compound  symmetry  system  functional  remark  result  lab value
TcK₂Br₆  Fm3̄m  -  r2SCAN+rVV10  -  density 4.01 g/cm^3; E_compound − E_competing phases 6 meV atom⁻¹; E_coh per atom 3.20 eV atom⁻¹  -
CdZr₃O  Cmcm  -  r2SCAN  -  magnetization M 0.00 μ_B/atom  -
GeNb₅Se₈  C2/m  -  r2SCAN  -  formation energy per atom -0.78 eV atom⁻¹  -
beta′-lithium nickel phosphate  -  -  r2SCAN  -  first peak position above the first inflection point 0.4 eV  -
Pr2SiO4(CN2)  P-1  -  r2SCAN+rVV10  4f levels left out  calculated energy gap 4.26 eV  -
ZrTa2N  I4/mmm  spin-orbit: if heavy  Ziman's formula (on r2SCAN's electron-phonon coupling, with PBEsol's spin-orbit correction)  -  temperature coefficient of the phonon-limited resistivity at 300 K (r2SCAN, with any spin-orbit correction) 0.364 % per K  -
Ga₂NiCa  Cmcm  -  r2SCAN  -  shear modulus of elasticity 40 GPa; Young modulus 100 GPa  -
hcp silver (101̄1) surface  P6₃/mmc  -  r2SCAN  -  surface energy γ 0.97 J/m^2  Ag (Fm-3m): mean surface energy = 1.13 J/m²
Hf₂CN₄  P3̄m1  -  r2SCAN  -  formation energy per atom -1.31 eV atom⁻¹  -
Sb₄Te₃  R3̄m  -  optB86b-vdW  -  formation energy per atom -0.08 eV atom⁻¹  -
stannite CdCu₂SiTe₄  -  -  DD-RSH-CAM with spin-orbit coupling  -  calculated energy by which the lowest direct gap exceeds the band gap with the DD-RSH-CAM functional 0.06 eV  -
Ga₂SrSe₂S₂ (011) surface  Fddd  -  r2SCAN+rVV10  -  surface energy γ 0.59 J/m^2  -